[r2SCAN+rVV10] Th2PaAuAs2 (thorium protactinium gold arsenide) in #164, non-spin-polarized: density = 10.96 g/cm³, E_coh per atom = 5.98 eV per atom, N(EF) = 0.856 per eV per atom
[r2SCAN+rVV10] WOSe in #149: density = 9.61 g/cm³
[DFT-r2SCAN] Cr2GaGe (chromium gallium germanide) in #129: density = 6.79 g/cm³, decomposition energy (negative if stable) = 56 meV/atom, E_coh per atom = 3.44 eV per atom, N(EF) = 0.33 per eV per atom
[DFT-r2SCAN] ZnMoN2 (zinc molybdenum nitride) in #160: density = 8.01 g/cm³, decomposition energy (negative if stable) = 22 meV/atom, E_coh per atom = 4.59 eV per atom